Calculated properties

According to DFT (PBEsol), IrAl3 intermetallic (space group P6_3/mmc, hexagonal) has a formation energy of -0.7 eV per atom.
According to DFT (PBE), A15 trivanadium silicide has a formation energy of -0.5 eV per atom. Experiment gives V3Si (Pm-3n) a formation enthalpy of -37 kcal/mol, or -0.401 eV/atom (A15, 298 K).
At the DFT (r2SCAN) level, V2WCN2 (space group P3m1, trigonal) shows a formation energy of -0.9 eV per atom.
According to PET-OMat-S (machine-learned potential), HfTiC (space group R3m) has a formation energy of -0.7 eV per atom.